DFT results

Within PBE0, monoclinic Al<sub>2</sub>Ga<sub>3</sub>NP<sub>4</sub> (space group C2, monoclinic) (remark: doubtful: it includes the strain energy of another functional's geometry) is found to have a mixing energy relative to Al<sub>5</sub>NP<sub>4</sub> and Ga<sub>5</sub>NP<sub>4</sub> in the I-4 structure of -15.23 meV atom⁻¹.